Cd3Pd3Zn2 in Immm was studied in DFT (PBEsol), where its volume per atom equals 15.9 A^3/atom. Within DFT (r2SCAN), Al2BiLaO6 in R3 (remark: without LO-TO splitting) is found to have a highest optical phonon frequency at Γ of 752 cm^-1.